DFT results

formula & case & theory & total spin population on the Al atoms [electrons] & total spin population on the Cl atoms [electrons] & total spin population on the O atoms [electrons] & total spin population on the Si atoms [electrons] \\
\hline
corundum (Al$_2$O$_3$) & pair made of a chlorine-on-oxygen substitution and a silicon-on-aluminum substitution, spin-1/2 center with charge -1 and roughly C1 symmetry & r²SCAN on HSE06 geometries & 0.07 & 0.07 & 0.31 & 0.55 \\